Simulation summary

## (101)-oriented alpha-cristobalite SiO₂ with 4.9 Q3 Si-OH surface sites per nm², band of the symmetric Mo-Cl stretch of Cl bonded to Mo (one mode per cell) at the reacting site after the step O-H* + MoCl5 → O-MoCl4* + HCl, 1.6 nm² surface cell
rev-vdW-DF2 results
remark: such values missed their lab check in r2SCAN+rVV10; the product may have lower forms; less sure, as it couples to atoms that were held
harmonic wavenumber: 391 cm^-1

## Hf on Si's site near the interface of SiO2 on Si0.75Ge0.25(001) strained to Si, 1.4 Å into the amorphous SiO2 from interface 1, at a site bonded to 4 O, Fermi level at the VBM of Si0.75Ge0.25, against hcp Hf and Si
DFT (r2SCAN) results
remark: one site in one model; not checked against measurements
defect formation energy in charge state 0: -1.23 eV

## otherwise H-covered Ge(001)-2×1, reaction SiF4(g) → SiF3* + F* (dissociative adsorption) at the two atoms of one dimer (bare Ge and bare Ge), 2.56 nm² cell
transition-state theory on HSE06-D3(BJ)//r2SCAN+rVV10 results
remark: r2SCAN+rVV10 missed its lab check on barriers
decadic logarithm of the rate per available site in 1/s, from the gas phase over the barrier, at 1 Torr and 300 °C: -2.1
decadic logarithm of the rate per available site in 1/s, from the gas phase over the barrier, at 1 Torr and 400 °C: -1.5
decadic logarithm of the rate per available site in 1/s, from the gas phase over the barrier, at 1 Torr and 500 °C: -1.0
log10 of the rate constant in s⁻¹ from the adsorbed state at 300 °C: 5.5
log10 of the rate constant in s⁻¹ from the adsorbed state at 400 °C: 6.4
log10 of the rate constant in s⁻¹ from the adsorbed state at 500 °C: 7.0

## a free-standing (011) film of 4 cation layers cut from polar orthorhombic (Pca21) Hf0.5Zr0.5O2, polar axis c, Hf and Zr in alternate planes, with 1 × (OH⁻ added on the positive face and H⁺ added on the negative face) per 37 Å² cell
LDA on r2SCAN+rVV10 geometries results
remark: not checked against measurements; the bare film is only metastable
total-energy change per pair of compensating surface charges, relative to the bare film, with H₂O consumed (negative if favored): -3.605 eV

## alpha-quartz germanium oxide, As at the O position
hybrid DFT (HSE06) results
As displacement from the ideal lattice site, charge state +5: 2.20 Å

## shorted capacitor of polar (Pca21) Hf0.5Zr0.5O2 (001) on Ti-ended TiN(111) and under Au(111), 8 cation planes thick, ordered alloy, rock-salt TiN and fcc Au strained to fit the film, abrupt single-domain model, polarization counted from cubic fluorite, at the top electrode
LDA on r2SCAN+rVV10 geometries results
remark: the same calculation in r2SCAN+rVV10 missed its lab check; an electrode reconstructed; includes any change in the interface's bonding
ferroelectric modulation of the electron barrier height (polarisation away from minus towards the electrode): -0.98 eV

## short-circuited TiN(111)/Al₀.₆₇Sc₀.₃₃N(0001)/TiN(111) capacitor with a wurtzite film and Ti-terminated electrodes, 8 cation planes thick, ordered alloy with zigzag chains of the rarer cation, rock-salt TiN strained to fit the film, abrupt single-domain model, with 1/3 N removed and 1/3 O added for each outermost cation at its top interface, polarized toward the top interface
LDA on r2SCAN+rVV10 geometries results
remark: not checked against measurements; the electrode is strained by up to 5.6%
Φn(top interface) − Φn(stoichiometric top interface): -0.84 eV

## Bi migration in bulk fcc Ir
DFT-PBEsol results
remark: the same calculation in r2SCAN missed its lab check
migration energy of the Bi–vacancy pair on Ir sites: 2.85 eV

## gas-phase dissociative ionization e⁻ + MgCl(NEtMe) → MgCl + NEtMe⁺ (rearranged) + 2 e⁻
ωB97M-V//ωB97X-D3(BJ) results
remark: not checked against measurements
thermochemical threshold at 0 K: 8.15 eV

## Mg diffusion along the coincidence interface of Cu(111) with Ru(0001), 13:12 lattice match, 16.1° rotation, strains of -2.7% and -2.7% in Ru
DFT-PBEsol results
remark: the same calculation in r2SCAN missed its lab check; an idealized interface
substitutional magnesium energy relative to the most stable magnesium state there: 0.00 eV
energy of the Mg–vacancy pair on the Cu lattice sites above the Mg ground-state configuration there: 0.74 eV

## bare Cu(111) slab, C atom (bonded to 3 H and N; one of 4 alike) of intact adsorbed Mo(NtBu)2(NMe2)2, surface coverage 0.67 nm⁻²
PBEsol ΔSCF on r2SCAN+rVV10 geometries results
remark: its lab check passed, but had no case like this
C 1s core-level binding energy relative to EF (calibrated against one experimental peak): 285.41 eV

## bare CoSi2(111), ending in a Si-Co-Si trilayer, ordered monolayer of the amine C8H19N (R-NH2 → RNH2*, R = octyl), 2-molecule cell, 5.47 molecules/nm²
rev-vdW-DF2 results
remark: not every molecule is bonded to the surface
count of tail torsion angles in the gauche state: 0 per cell
mean number of surface anchoring bonds: 0.5 per molecule
bond length between the molecule's anchoring N atom and the substrate Si: 1.97 Å